Computed values

According to r2SCAN+rVV10, MgAlPO (Pca21) has a calculated electronic band gap of 1.57 eV.

According to r2SCAN+rVV10, YMg3AsP2 (P63/mmc) has a calculated electronic band gap of 0.82 eV.

According to hybrid DFT (HSE06), BaNi6Cr6GeO18 (R-3) has a calculated electronic band gap of 3.84 eV.

At the DFT (r2SCAN) level, the lutetium iron cobalt carbide Lu2FeCoC2 (P42/mcm) shows a calculated electronic band gap of 0.00 eV.

At the r2SCAN+rVV10 level, CuAu2TiSe4 (P21/m) shows a calculated electronic band gap of 0.00 eV.

According to r2SCAN+rVV10, Zr3Se5 (Cmc21) has a calculated electronic band gap of 0.00 eV.

At the DFT (r2SCAN) level, Sr5P2O2 (Ima2) shows a calculated electronic band gap of 1.68 eV.

According to DFT (r2SCAN), BaO (R3c) has a calculated electronic band gap of 3.33 eV. Measurements on BaO (cubic, Fm-3m) find a band gap of 3.8 eV (300 K).